the transition state of the gas-phase oxidative addition Pt(CH2CHCH2)2 + CH3OH → PtH(CH2CHCH2)2(CH3O), singlet path by ωB97X-D3(BJ) -> O···H separation in the bond undergoing cleavage 1.54 Å, breaking-bond O-H MBO 0.25, d(Pt–O) of the forming bond 2.07 Å, MBO(Pt···O) for the bond being formed 0.53, d(Pt–H) of the forming bond 1.57 Å, MBO(Pt···H) for the bond being formed 0.72
wurtzite zinc monoxide, (Cu_Zn + Al_Zn) complex, charge 0, C1 symmetry, local vibrational mode: the 4th highest of 7, mostly of atoms other than the defect's Al by DFT (r2SCAN) (remark: its lab check passed, but had no case like this; the structure may be metastable in r2SCAN) -> ν_harm 658 cm⁻¹